Relaxed structures from a DFT study of interstitial H near the interface of Si3N4 on Si(111)

They can include metastable forms and reference structures, such as a clean host or a free molecule. Learned potentials proposed many of the starting structures, and made any amorphous part.

A periodic cell (H51N166Si344, charge -1), relaxed in HSE06:
561
Lattice="11.5491 13.3358 0 -11.5491 13.3358 0 -0.9832 0.6514 26.3475" pbc="T T T"
Si 1.613 3.389 0.494
Si -4.11 6.501 0.452
Si -0.398 6.686 0.459
Si 1.62 16.717 0.489
Si -4.102 19.834 0.457
Si -0.398 20.011 0.472
Si 3.617 6.924 0.56
Si 1.796 10.18 0.64
Si 3.617 20.259 0.564
Si -5.86 10.204 0.714
Si 5.741 10.196 0.747
Si -0.316 13.644 0.725
Si 11.218 13.648 0.716
Si -6.261 16.938 0.701
Si 5.291 16.933 0.697
Si 1.784 23.515 0.651
Si -8.059 13.525 0.768
Si 3.5 13.517 0.768
Si -2.222 10.234 0.926
Si -2.218 23.565 0.927
Si -2.196 3.387 0.987
Si -2.194 16.712 0.997
Si -4.059 13.518 1.146
Si 7.495 13.529 1.133
Si 1.65 5.688 1.181
Si -0.221 9 1.247
Si 1.653 19.017 1.184
Si -0.225 22.33 1.252
Si -4.067 8.849 1.387
Si 7.509 8.829 1.414
Si 3.707 9.103 1.443
Si -7.861 9.101 1.452
Si -9.976 12.398 1.484
Si -6.081 12.404 1.546
Si 1.584 12.392 1.487
Si -6.096 19.1 1.523
Si 5.451 19.095 1.523
Si -2.211 5.666 1.588
Si 5.48 12.403 1.553
Si -8.055 15.723 1.565
Si 3.5 15.716 1.565
Si -4.279 15.811 1.606
Si 7.271 15.817 1.604
Si -2.211 18.99 1.597
Si -0.22 2.409 1.711
Si -0.212 15.741 1.714
Si -2.11 12.423 1.794
Si 9.433 12.42 1.789
Si 1.675 5.694 3.664
Si -0.216 9.016 3.707
Si 1.677 19.026 3.667
Si -0.217 22.349 3.712
Si -4.095 8.982 3.789
Si 7.464 8.976 3.806
Si 3.643 9.055 3.805
Si 3.641 22.391 3.813
Si -2.191 5.716 3.926
Si -9.916 12.398 3.857
Si -6.061 12.412 3.886
Si 1.639 12.395 3.859
Si 5.494 12.417 3.89
Si -7.987 15.728 3.91
Si 3.565 15.726 3.911
Si -4.155 15.757 3.943
Si 7.395 15.76 3.941
Si -2.19 19.048 3.934
Si -6.031 19.087 3.886
Si 5.518 19.087 3.886
Si -0.24 2.384 4.02
Si -0.236 15.718 4.023
Si -2.116 12.392 4.075
Si 9.431 12.393 4.071
Si 1.702 7.909 4.532
Si 1.699 21.241 4.535
Si -0.225 4.632 4.649
Si 3.574 4.624 4.631
Si -2.141 7.953 4.615
Si 7.431 11.249 4.599
Si -7.974 11.274 4.609
Si -4.12 11.25 4.595
Si 3.582 11.273 4.608
Si 3.575 17.957 4.633
Si -2.135 21.284 4.63
Si -6.018 7.958 4.675
Si 5.531 7.958 4.677
Si -0.208 11.21 4.681
Si -9.873 14.595 4.74
Si -6.058 14.627 4.708
Si -2.21 14.641 4.747
Si 1.68 14.593 4.742
Si 5.495 14.629 4.712
Si 9.338 14.641 4.746
Si -4.125 17.963 4.715
Si -0.223 17.965 4.653
Si 7.426 17.965 4.713
Si -0.212 24.546 4.681
Si 1.696 7.911 6.928
Si 1.696 21.246 6.929
Si -0.253 4.611 7.016
Si -2.167 7.944 6.98
Si -6.031 7.958 7.028
Si 5.517 7.957 7.029
Si -7.958 11.278 6.953
Si -4.135 11.28 6.97
Si -0.231 11.271 7.021
Si 3.594 11.276 6.952
Si 7.416 11.279 6.973
Si -7.96 17.94 7.02
Si -0.252 17.945 7.019
Si 3.591 17.939 7.02
Si -2.164 21.276 6.991
Si -0.232 24.608 7.021
Si -4.104 4.62 7.056
Si -9.87 14.61 7.086
Si -6.036 14.627 7.058
Si -2.208 14.621 7.094
Si 1.682 14.609 7.087
Si 5.515 14.628 7.06
Si 9.34 14.621 7.094
Si -4.105 17.954 7.057
Si 1.694 10.145 7.718
Si -2.194 10.178 7.709
Si -2.193 23.513 7.713
Si 1.692 23.481 7.716
Si 1.657 3.514 7.85
Si -4.107 6.845 7.79
Si -0.231 6.829 7.757
Si 3.606 6.812 7.804
Si -6.049 10.189 7.797
Si 5.502 10.188 7.799
Si -11.808 13.515 7.84
Si -7.938 13.473 7.798
Si -0.258 13.514 7.84
Si 3.614 13.471 7.798
Si 3.608 20.147 7.802
Si -4.109 20.179 7.793
Si -0.228 20.162 7.763
Si -2.186 3.501 7.864
Si -4.14 13.491 7.864
Si 7.41 13.49 7.866
Si -2.186 16.836 7.865
Si 1.659 16.848 7.851
Si -6.017 16.852 7.864
Si 5.535 16.851 7.864
Si -2.2 10.181 10.031
Si 1.689 10.18 10.041
Si -2.199 23.517 10.035
Si 1.688 23.515 10.039
Si -4.132 6.83 10.139
Si -0.234 6.818 10.104
Si -7.92 13.466 10.131
Si 3.63 13.464 10.131
Si -4.134 20.166 10.142
Si -0.232 20.153 10.109
Si -2.203 3.477 10.242
Si 1.644 3.52 10.228
Si 3.624 6.787 10.174
Si -6.055 10.19 10.16
Si 5.494 10.189 10.163
Si -11.804 13.553 10.211
Si -0.254 13.552 10.211
Si -2.202 16.813 10.243
Si 5.568 16.848 10.249
Si 1.646 16.855 10.228
Si 3.626 20.121 10.171
Si -4.15 13.485 10.258
Si 7.4 13.484 10.26
Si -5.983 16.851 10.251
Si -0.253 9.079 10.712
Si -0.253 22.414 10.714
Si -7.99 9.025 10.836
Si 3.559 9.026 10.842
Si -4.104 9.067 10.834
Si -7.938 15.698 10.835
Si 3.612 15.696 10.835
Si -4.104 22.402 10.838
Si -2.192 5.738 10.87
Si -9.856 12.396 10.875
Si -2.175 12.369 10.88
Si 1.694 12.395 10.878
Si 9.374 12.369 10.884
Si -2.193 19.074 10.871
Si 1.681 5.756 11.014
Si 1.684 19.091 11.013
Si -0.278 2.443 11.124
Si -6.076 12.364 11.111
Si 5.473 12.363 11.114
Si -0.276 15.778 11.123
Si -6 19.065 11.115
Si 5.551 19.062 11.109
Si -4.103 15.686 11.164
Si 7.447 15.684 11.166
Si -0.288 9.084 12.999
Si -0.287 22.422 13.001
Si -7.946 15.697 13.133
Si 3.605 15.693 13.132
Si 3.467 22.384 13.149
Si -2.199 5.802 13.189
Si -4.16 9.084 13.152
Si 3.467 9.051 13.157
Si -2.174 12.348 13.202
Si 9.375 12.349 13.206
Si -9.884 12.456 13.211
Si 1.666 12.456 13.215
Si -2.199 19.141 13.191
Si -4.158 22.421 13.155
Si 1.766 5.808 13.403
Si 1.77 19.144 13.401
Si -6.155 12.325 13.548
Si -0.302 2.571 13.564
Si 5.394 12.323 13.552
Si -4.082 15.645 13.642
Si 7.467 15.64 13.643
Si -0.3 15.907 13.56
Si -5.957 19.084 13.565
Si 5.596 19.074 13.555
Si -2.192 8.045 13.868
Si -0.205 11.258 13.887
Si -2.19 21.384 13.873
Si -0.204 24.596 13.888
Si -6.121 8.097 13.999
Si 5.428 8.11 14.016
Si -4.105 11.252 14.009
Si 7.446 11.253 14.013
Si -9.881 14.707 14.032
Si 1.67 14.708 14.034
Si 1.518 8.068 14.074
Si -7.906 17.824 14.09
Si 3.645 17.822 14.086
Si 1.519 21.403 14.073
Si -0.261 5.036 14.211
Si -8.165 11.124 14.17
Si 3.382 11.126 14.179
Si -0.258 18.372 14.205
Si -3.913 4.651 14.341
Si -2.02 14.401 14.297
Si 9.53 14.4 14.304
Si -6.229 14.557 14.339
Si 5.319 14.554 14.343
Si -3.916 17.994 14.342
H -3.923 11.057 15.479
H 7.633 11.055 15.48
N -1.882 8.217 15.585
N -6.167 8.711 15.617
N 5.392 8.75 15.624
N 0.138 11.223 15.623
N -1.878 21.556 15.588
N 0.145 24.566 15.623
N -9.584 14.786 15.737
N 1.965 14.792 15.738
N -8.014 17.218 15.691
N 3.538 17.22 15.687
N -0.555 5.871 15.821
N 1.023 8.435 15.789
N -8.553 10.456 15.808
N 2.992 10.463 15.817
H -4.446 15.478 15.8
H 7.09 15.477 15.803
N -0.551 19.208 15.814
N 1.026 21.772 15.79
N -1.715 13.579 15.853
N 9.84 13.582 15.86
N -3.451 4.792 16.029
H -2.191 9.109 15.957
N -3.455 18.137 16.033
H -2.193 22.443 15.967
N -6.762 14.578 16.066
N 4.787 14.574 16.065
H -5.41 8.375 16.206
H 6.169 8.445 16.204
Si -0.435 7.617 16.306
Si 1.32 10.109 16.32
Si -8.2 15.583 16.31
Si 3.354 15.583 16.309
Si -0.432 20.953 16.31
Si 1.322 23.447 16.316
H -10.017 14.127 16.386
H 1.539 14.125 16.385
Si -7.252 9.578 16.626
Si 4.301 9.6 16.649
Si -1.833 18.346 16.642
H -0.287 3.192 16.708
Si -1.835 5.004 16.651
Si -0.591 12.395 16.661
H -0.294 16.525 16.681
Si -0.589 25.734 16.665
N -4.382 15.579 16.81
N 7.155 15.58 16.812
N -1.263 3.393 16.882
N -1.27 16.727 16.855
Si -2.792 13.365 17.198
Si 8.758 13.361 17.204
N -4.513 13.014 17.27
N 7.042 13.01 17.256
Si -4.438 17.273 17.264
Si 7.106 17.272 17.262
Si -7.516 17.73 17.281
Si 4.035 17.735 17.278
Si -5.603 14.492 17.378
Si 5.944 14.482 17.387
H 3.252 7.626 17.508
H -3.371 7.899 17.53
N -5.911 17.944 17.501
N 5.639 17.963 17.494
H 3.234 20.964 17.512
H -3.363 21.213 17.533
H -8.038 12.425 17.578
H 3.504 12.379 17.565
H 2.005 5.429 17.674
N -6.335 10.576 17.678
N 5.208 10.587 17.711
N -1.89 11.91 17.663
N -10.902 13.059 17.731
N 0.643 13.052 17.725
H 2.003 18.762 17.67
N -1.879 25.247 17.671
N 3.663 8.51 17.79
N 3.662 21.843 17.788
N -8.283 16.212 17.89
N 3.274 16.22 17.886
N 2.945 5.53 18.036
N -0.719 8.16 18.03
N 0.979 10.4 18.017
Si -4.942 11.509 18.041
Si 6.612 11.51 18.045
N 2.942 18.872 18.033
N -0.707 21.491 18.037
N 0.99 23.74 18.014
N -1.989 5.82 18.158
H -11.254 13.881 18.214
H 0.295 13.878 18.203
N -1.972 19.151 18.157
Si -1.912 2.712 18.306
Si -1.905 16.053 18.289
Si -2.283 7.446 18.389
N -2.168 14.378 18.431
N 9.367 14.377 18.44
Si -2.276 20.777 18.401
N -3.707 10.364 18.528
N 7.857 10.363 18.53
N -8.335 12.155 18.509
N 3.21 12.16 18.509
N -3.379 3.619 18.644
N -3.374 16.953 18.644
Si -10 11.936 18.71
Si 1.55 11.931 18.711
H -1.467 18.714 18.919
H -1.577 5.361 18.961
Si 0.076 9.335 19.03
N -6.415 14.773 19.014
N 5.133 14.766 19.011
Si 0.09 22.673 19.032
Si -2.314 11.216 19.136
Si -2.3 24.549 19.147
H 0.113 3.526 19.211
Si -7.102 11.157 19.178
Si 4.458 11.211 19.244
H 0.194 16.776 19.159
Si -7.114 8.383 19.299
Si 4.438 8.405 19.302
N -5.423 8.116 19.371
Si 3.78 15.896 19.449
N -0.605 16.226 19.434
N -5.42 21.464 19.387
N -0.615 2.872 19.465
N -5.668 12.067 19.485
N 5.919 12.091 19.479
H -4.221 14.416 19.539
Si -7.78 15.9 19.454
H 7.31 14.407 19.586
Si 3.088 5.584 19.746
Si -4.208 9.255 19.675
Si 3.079 18.912 19.745
Si -4.203 22.605 19.689
Si -2.861 14.005 19.941
H -9.92 15.131 19.921
N -3.078 7.783 19.988
N -1.221 10.149 19.999
Si 8.677 14.002 19.954
H 1.794 14.794 19.978
N -3.071 21.117 19.994
N -1.192 23.477 20.003
N 3.707 7.136 20.137
N 3.707 20.463 20.147
Si -3.768 4.169 20.182
Si -5.966 13.587 20.167
Si 5.555 13.586 20.204
Si -3.752 17.52 20.179
N -4.944 5.418 20.291
N 1.162 8.984 20.345
N -7.424 9.815 20.263
N 4.114 9.822 20.27
N -2.962 12.329 20.311
N 8.621 12.331 20.325
N -7.472 17.503 20.27
N 4.062 17.504 20.27
N -4.931 18.762 20.304
N 1.197 22.333 20.336
N -10.044 11.961 20.443
N 1.471 11.963 20.441
N 1.537 6.1 20.538
Si -4.721 7.015 20.47
N -9.104 15.327 20.494
N 2.476 15.333 20.503
N 1.53 19.44 20.538
Si -4.717 20.366 20.487
Si 2.203 7.685 20.826
H -2.472 7.883 20.806
Si 2.203 21.021 20.829
H -2.469 21.22 20.815
N -2.272 4.522 20.933
N -2.259 17.856 20.94
Si -1.207 3.136 21.04
Si -1.169 16.491 21.005
N -4.351 9.936 21.211
N 7.231 9.943 21.224
N 4.329 12.837 21.168
N 9.129 15.145 21.169
N -2.379 15.152 21.152
N -4.773 16.576 21.23
N 6.758 16.579 21.225
Si -6.033 17.757 21.226
Si 5.502 17.753 21.224
Si 1.318 10.474 21.349
N -7.181 12.973 21.259
Si 1.374 23.811 21.366
Si -8.784 12.519 21.612
Si 2.755 12.472 21.636
N -4.975 13.989 21.564
N 6.42 14.013 21.625
Si 7.813 11.548 21.732
Si -3.822 11.552 21.707
N 0.332 3.912 21.787
Si -1.366 10.095 21.777
N 0.336 17.243 21.788
Si -1.31 23.387 21.785
Si 0.661 5.57 21.9
Si 0.674 18.9 21.91
Si -7.782 9.649 22.03
Si 3.748 9.649 22.029
Si -3.936 15.299 21.969
Si 7.533 15.259 21.968
N -5.013 7.358 22.143
Si -9.472 15.309 22.207
Si 2.11 15.3 22.217
N -5.008 20.705 22.159
N -8.797 10.945 22.328
N 2.67 10.891 22.329
N 2.724 8.24 22.374
N 2.717 21.604 22.375
Si -2.119 5.041 22.518
N -0.844 6.213 22.512
Si -4.945 8.978 22.544
N 0.113 10.429 22.505
Si -2.109 18.364 22.531
N -0.824 19.524 22.543
N 0.178 23.713 22.52
N -2.447 11.168 22.599
Si 5.357 12.948 22.642
Si -6.065 13.146 22.566
Si -4.944 22.339 22.564
N -2.354 24.472 22.59
N -1.961 8.695 22.757
N -9.12 13.688 22.763
N 2.471 13.685 22.763
N -1.933 22.002 22.767
N -6.346 18.325 22.875
N 5.189 18.335 22.87
N 5.074 9.574 23.04
N -5.033 11.891 22.997
N 6.701 11.951 22.997
H 2.581 5.467 23.135
N -6.472 9.547 23.06
H 2.629 18.83 23.088
N 0.621 15.248 23.188
N -10.941 15.266 23.192
N -3.485 5.517 23.322
N 1.665 5.878 23.294
H 4.469 11.86 23.348
N -8.211 16.038 23.253
N 3.33 16.054 23.269
N -3.48 18.841 23.327
N 1.707 19.218 23.278
N -1.593 3.611 23.387
Si -5.085 6.113 23.386
N -1.594 16.932 23.4
Si -5.075 19.458 23.39
Si 0.105 3.535 23.491
Si 0.105 16.846 23.485
Si -1.073 7.479 23.645
N -3.735 15.236 23.668
N 7.804 15.27 23.657
Si -1.063 20.793 23.668
Si 1.963 7.54 23.769
Si -2.654 9.926 23.79
Si 1.975 20.875 23.776
Si -2.653 23.247 23.783
Si 5.893 10.774 23.991
N -6.586 13.913 24.01
N 4.991 13.988 24.027
Si -8.25 14.422 24.025
Si 3.336 14.423 24.038
Si -7.142 17.194 24.003
Si 4.403 17.202 24.013
N 0.416 8.211 24.126
N -4.271 9.54 24.081
Si -5.613 10.656 24.064
N -4.281 22.914 24.074
Si 0.179 9.946 24.161
N 0.428 21.519 24.16
Si 0.186 23.254 24.184
Si -2.433 2.669 24.569
Si -5.189 14.862 24.56
Si 6.357 14.904 24.552
Si -2.417 15.995 24.587
N -1.386 10.166 24.906
H 2.008 11.205 24.935
Si 0.608 15.044 24.896
Si -10.961 15.054 24.898
N -5.942 16.319 24.883
N 5.63 16.378 24.902
N -1.382 23.475 24.913
Si -3.186 5.705 25.001
H 3.874 8.031 24.955
H -9.531 11.18 24.957
Si -3.187 19.027 25.009
H 3.913 21.286 24.965
N -1.862 6.877 25.13
N -1.858 20.19 25.147
N 0.633 3.494 25.165
N -4.808 6.454 25.153
N 2.958 7.648 25.166
H -6.61 12.251 25.216
N 0.636 16.822 25.16
H -5.256 16.992 25.22
H 6.316 17.061 25.211
N -4.802 19.781 25.16
N 2.965 20.993 25.172
N -1.193 1.474 25.343
N 1.125 10.83 25.252
H -1.419 11.096 25.303
H 4.892 12.226 25.277
H -8.134 18.927 25.319
H 3.315 18.883 25.335
N 1.128 24.151 25.267
H -1.42 24.409 25.3
N -6.49 11.251 25.379
N -9.385 14.334 25.381
N 2.171 14.328 25.384
N -1.186 14.801 25.35
N -7.658 18.036 25.393
N 3.868 18.039 25.399
N 5.182 11.268 25.464
N -2.989 4.044 25.59
H -3.886 13.318 25.605
H 7.619 13.331 25.577
N -3 17.361 25.598
H -3.404 11.274 25.838
H 8.155 11.26 25.843
N -4.479 14.096 25.863
N 7.103 14.155 25.861
